{"formula": "N3≡Ga• dangling bond near the SiO₂/Al₀.₂₅Ga₀.₇₅N polar-face interfaces", "case": "0.6 Å into the Al0.25Ga0.75N from interface 1, the metal face, (0001), of Al0.25Ga0.75N against SiO2, total charge +1, reaction: Ga-H + H on an anion → bare Ga + H2", "xc": "HISS + transition-state theory with a kT/h prefactor", "remark": "one path at one site in one model; the reactants have a lower arrangement; not checked against measurements", "log10 kf (kf in s⁻¹, ZPE-corrected) at 125 °C": 8.4, "log10 kf (kf in s⁻¹, ZPE-corrected) at 400 °C": 10.5}
{"formula": "regular indium-oxygen bond near the interface of amorphous Al₂O₃ on amorphous InGaZn₄O₇", "case": "2.0 Å into the amorphous InGaZn4O7 from interface 2, total charge 0, reaction: In-O + H2O → In-OH + H-O", "xc": "r2SCAN+rVV10 + transition-state theory with a kT/h prefactor", "remark": "one path at one site in one model; more than one step, with one saddle converged; not checked against measurements", "log10 kf (kf in s⁻¹, ZPE-corrected) at 125 °C": 4.3, "log10 kf (kf in s⁻¹, ZPE-corrected) at 400 °C": 8.0, "log10(k_reverse [s⁻¹]) at 125 °C, incl. ZPE": 7.0, "log10(k_reverse [s⁻¹]) at 400 °C, incl. ZPE": 9.6}
{"formula": "a Si dangling bond (backed by three O) near the interface of SiO2 on Si0.75Ge0.25(001) strained to Si", "case": "3.6 Å into the amorphous SiO2 from interface 2, total charge 0, reaction: Si-Cl + H2O → Si-OH + HCl", "xc": "r2SCAN+rVV10 + transition-state theory with a kT/h prefactor", "remark": "one path at one site in one model; the reactants have a lower arrangement; not checked against measurements", "log10 kf (kf in s⁻¹, ZPE-corrected) at 125 °C": -1.3, "log10 kf (kf in s⁻¹, ZPE-corrected) at 400 °C": 4.7}
{"formula": "dangling bond on a silicon atom with two Si and one O nearest neighbors, in the vicinity of the interface of the Si(001)/SiO₂/HfO₂ stack", "case": "0.5 Å into the Si from interface 4, the lower (001) face of Si against SiO2, total charge 0, reaction: Si-H + H2S → Si-SH + H2", "xc": "HISS + transition-state theory with a kT/h prefactor", "remark": "one path at one site in one model; not checked against measurements", "log10 kf (kf in s⁻¹, ZPE-corrected) at 125 °C": -8.3, "log10 kf (kf in s⁻¹, ZPE-corrected) at 400 °C": 0.6}
{"formula": "regular O atom near the interface of amorphous Al₂O₃ on bixbyite In₂O₃(001)", "case": "3.1 Å into the amorphous Al2O3 from interface 2, total charge +1, reaction: O-H → H on another O, sought towards the channel's middle", "xc": "HISS + transition-state theory with a kT/h prefactor", "remark": "one path at one site in one model; may include a change elsewhere in the stack; not checked against measurements", "log10 kf (kf in s⁻¹, ZPE-corrected) at 125 °C": 5.5, "log10 kf (kf in s⁻¹, ZPE-corrected) at 400 °C": 8.7}
{"formula": "V_O defect in the interface region of a-SiO₂ on a-InGaZnO₄", "case": "0.7 Å into the amorphous InGaZnO4 from interface 2, total charge +2, reaction: H in the O vacancy + H on a nearby anion → the vacancy + H2", "xc": "HSE06 + transition-state theory with a kT/h prefactor", "remark": "one path at one site in one model; may include a change elsewhere in the stack; not checked against measurements", "log10 kf (kf in s⁻¹, ZPE-corrected) at 125 °C": -7.1, "log10 kf (kf in s⁻¹, ZPE-corrected) at 400 °C": 1.3, "log10(k_reverse [s⁻¹]) at 125 °C, incl. ZPE": 6.1, "log10(k_reverse [s⁻¹]) at 400 °C, incl. ZPE": 9.1}
{"formula": "an N vacancy near the interface of h-BN on monolayer WSe2", "case": "1.9 Å into the h-BN from interface 1, total charge +1, reaction: the N vacancy + H2 → 2 H on its cations", "xc": "HISS + transition-state theory with a kT/h prefactor", "remark": "one path at one site in one model; an end point may not be fully relaxed; may include a change elsewhere in the stack; not checked against measurements", "log10 kf (kf in s⁻¹, ZPE-corrected) at 125 °C": 10.2, "log10 kf (kf in s⁻¹, ZPE-corrected) at 400 °C": 11.6, "log10(k_reverse [s⁻¹]) at 125 °C, incl. ZPE": -14.5, "log10(k_reverse [s⁻¹]) at 400 °C, incl. ZPE": -3.1}
{"formula": "V_O defect in the interface region of a-Al₂O₃ on a-In₃GaZn₂O₈", "case": "2.4 Å into the amorphous In3GaZn2O8 from interface 2, total charge 0, reaction: the O vacancy + H2 → 2 H on its cations", "xc": "RPBE + transition-state theory with a kT/h prefactor", "remark": "one path at one site in one model; not checked against measurements", "log10 kf (kf in s⁻¹, ZPE-corrected) at 125 °C": -2.4, "log10 kf (kf in s⁻¹, ZPE-corrected) at 400 °C": 4.1, "log10(k_reverse [s⁻¹]) at 125 °C, incl. ZPE": 8.3, "log10(k_reverse [s⁻¹]) at 400 °C, incl. ZPE": 10.4}